First-principles data

Sc$_{2}$Ge$_{2}$Te$_{5}$ (space group P$\bar{3}$m1), (0001) biaxial strain, ε = +0.8%
functional: rev-vdW-DF2
E(ε) − E(0): 0.867 meV atom⁻¹
half-trace of the in-plane stress tensor (compression negative): 0.643 GPa

RuCo3Si8 (space group Cmmm), -1.5% biaxial strain in the (001) plane
functional: DFT (PBEsol)
a: 7.463 Å
cell length b: 10.78 Å
unit-cell edge length c: 3.846 Å
ρ$_{calc}$: 5.394 g/cm3
mean nearest-neighbour distance: 2.293 Å
minimum distance from Ru to its nearest neighbors: 2.397 Å